First-principles data

Task: estimate the r2SCAN result for a (111)-oriented Pt₃Hg surface in Pm3̄m (11.5 Å thin film).
Answer: density of states within about 0.2 eV of the Fermi level 0.956 states/eV per atom

Q: What does PBE give for a (101̄1)-oriented hcp cadmium surface in P6₃/mmc (7.1 Å thin film) (remark: doubtful: the cells may differ in a second way, such as a distortion that only some of them made, so their differences needn't come from the stated change)?
A: The density of states within about 0.2 eV of the Fermi level is 0.390 states/eV per atom.

Task: estimate the PBE result for a (001)-oriented B1 yttrium antimonide surface (15.3 Å thin film).
Answer: density of states within about 0.2 eV of the Fermi level 0.144 states/eV per atom

Task: estimate the r2SCAN result for a (001)-oriented Zn₂C surface in P4₂/mnm (4.9 Å thin film).
Answer: density of states within about 0.2 eV of the Fermi level 0.510 states/eV per atom

Task: estimate the PBE+D3 result for a (101̄0)-oriented CdAl surface in R3̄m (6.0 Å thin film) (remark: doubtful).
Answer: density of states within about 0.2 eV of the Fermi level 0.497 states/eV per atom

Q: What does PBE give for a (010)-oriented PtPdSi₂ surface in Pmc2₁ (5.9 Å thin film)?
A: The density of states within about 0.2 eV of the Fermi level is 0.522 states/eV per atom.

Task: estimate the LDA result for mercury telluride in I4̄m2.
Answer: density of states within about 0.2 eV of the Fermi level 0.395 states/eV per atom and mean Fermi velocity 10.94 10⁵ m/s

Task: estimate the r2SCAN result for a (101̄0)-oriented HfNbC₂ surface in R3̄m (5.5 Å thin film).
Answer: density of states within about 0.2 eV of the Fermi level 0.531 states/eV per atom

Task: estimate the PBE result for a (110) thin film of cobalt aluminide (thickness ≈ 8 Å).
Answer: density of states within about 0.2 eV of the Fermi level 0.718 states/eV per atom

Task: estimate the PBEsol result for a (010) thin film of TiPtSi₂ (thickness t ≈ 9 Å (ordered-cell indices)).
Answer: density of states within about 0.2 eV of the Fermi level 0.586 states/eV per atom

Task: estimate the PBE result for the (0001) surface of WPb2 in P6222 (5.1 Å film).
Answer: density of states within about 0.2 eV of the Fermi level 1.075 states/eV per atom

Q: What does vdW-DF-cx give for a 2D slab of indium(III) telluride in R3̄m (1L)?
A: The density of states within about 0.2 eV of the Fermi level is 0.392 states/eV per atom.